rev-vdW-DF2 run on α-cristobalite SiO2(101) slab bearing 4.9 single silanols (≡Si-OH) per square nanometer of surface, band of the O-H stretch of weakly hydrogen-bonded OH bonded to Si (the highest in wavenumber of 3 such; one mode per cell) at the reacting site after the step Hf-O-H* + TiCl4 → Hf-O-TiCl3* + HCl (earlier: HfCl4 binds at O-H and loses Cl as HCl, then H2O replaces the grafted group's Cl with OH, releasing HCl (three times)), 1.6 nm² per periodic cell (remark: such values missed their lab check in r2SCAN+rVV10; the product may have lower forms) finished: harmonic wavenumber = 3631 cm-1
DD-r2SCAN run on monoclinic hafnium oxide (P21/c), Al(Hf)–Cu(i) center, most stable configuration of each charge state (remark: the supercell may bias an open shell's anisotropy; not checked against measurements) finished: lowest principal value of the elastic dipole (positive if it expands the crystal) (charge +1, Fermi level at the valence band top) = -8.1 eV, middle principal value of the elastic dipole (positive if it expands the crystal) (charge +1, Fermi level at the valence band top) = 2.7 eV, highest principal value of the elastic dipole (positive if it expands the crystal) (charge +1, Fermi level at the valence band top) = 4.1 eV
optB88-vdW on rev-vdW-DF2 geometries run on bare RuAl(110), ordered monolayer of the thiol C7H8S (R-SH → RS* + ½ H2, R = benzyl), 3.99 molecules per nm², 2 per cell (remark: not checked against measurements; r2SCAN+rVV10's magnetism here may be an artefact) finished: reaction energy per molecule (from the uncoated surface and the gas, negative if favourable) = -2.62 eV
r2SCAN + Kubo-Greenwood on PBEsol geometries run on cobalt disilicide (Fm-3m), random substitution of cobalt by silver, 5.8 defects per 100 lattice sites, i.e. 17% of the Co sublattice, static lattice, directionally averaged finished: residual resistivity = 13.8 μΩ cm, residual resistivity per defect concentration = 2.4 μΩ cm per % of sites
DD-r2SCAN run on alpha-alumina, point defect Hg(Al), M_tot = 1 μ_B at q = 0, M_tot = 0 μ_B at q = -1 finished: mass-weighted displacement ΔQ between the charge states (0/-1) = 4.21 amu^½ Å, largest displacement of an atom between the charge states (0/-1) = 0.27 Å
harmonic transition-state theory on RPBE//rev-vdW-DF2 run on decomposition of surface-bound (CH3)3CNH2 to surface-bound CH3C(CH2)(CH3)NH2 and H on Ru(0001) with 5.9 coadsorbed CH3 per nm², slab cell with a surface area of 1.02 nm² (remark: any barrier to entering the layer is left out; may be too fast, as any rise to the separated fragments isn't counted) finished: log10 of the reaction probability per collision from the gas (300 °C, if the layer doesn't block it) = -19.6
r2SCAN+rVV10 run on GeSe2 in non-crystalline form, one Xe atom, at rest in the deepest energy well of a single cell, centered 3.58 Å from the closest atom of the undisturbed matrix, with a closest contact of 3.75 Å between Xe and Se (remark: a learned potential made the glass) finished: Bader charge of Xe = 0.00 e, largest displacement of an atom of the glass = 0.19 Å, strain energy of the glass = 0.03 eV
r2SCAN+rVV10 run on unsupported w-AlN(0001) film (P6_3mc, 7 cation layers), 2×2 slab, 3 OH⁻ on the positive face and 3 H⁺ on the negative face, 1 La on the Al sublattice per 33 Å² cell, in the outermost cation layer next to the OH⁻-covered face (remark: not checked against measurements; includes a lasting rearrangement of the host) finished: solution energy (taking up rock-salt LaN and giving off wurtzite AlN) = -1.748 eV per La